Simulation summary

## ordered ZnGeAs0.5P1.5 (C2, no. 5), temperature: 300, grain: 50, mass of: Zn, mass: 24.3
Boltzmann equation in r2SCAN+rVV10, with Zn's mass set to 24.3 results
direction-averaged κ_L (50 nm grains, 300 K, r²SCAN phonon BTE, one element's mass changed): 7.40 W/(m K)

## rock-salt BaTe (Fm-3m), temperature: 300, grain: 50, mass of: Te, mass: 209.0
Boltzmann equation in r2SCAN, with Te's mass set to 209 results
direction-averaged κ_L (50 nm grains, 300 K, r²SCAN phonon BTE, one element's mass changed): 3.35 W/(m K)

## K2Zn3SiAs4 (C222, no. 21), temperature: 300, grain: 50, mass of: K, mass: 4.0
Boltzmann equation in r2SCAN, with K's mass set to 4 results
direction-averaged κ_L (50 nm grains, 300 K, r²SCAN phonon BTE, one element's mass changed): 1.50 W/(m K)

## Al2SiTe (I-42d, no. 122), temperature: 300, grain: 50, mass of: Al, mass: 69.7
Boltzmann equation in r2SCAN, with Al's mass set to 69.7 results
direction-averaged κ_L (50 nm grains, 300 K, r²SCAN phonon BTE, one element's mass changed): 4.49 W/(m K)